Calculated properties

Calculations on MoVN2 (space group Amm2, No. 38) with HSE06 hybrid DFT (remark: doubtful: it includes the strain energy of another functional's geometry) yield a formation energy from the elements of -0.8 eV/atom.